The point defect Au(Pd) (site 2 of 4) in Pd9Cu2Bi in P4/mmm (1 of 18 replaced) was studied in HSE06, where its substitution energy equals -0.1 eV.

The point defect V(Y)[0] (site 3 of 3) in Y8S7 in I4/mmm (calculated in a cell of 30 atoms) was studied in r2SCAN, where its mean outward shift of the defect site's first shell of neighbours equals -0.017 Å and its largest shift of a host atom equals 0.102 Å.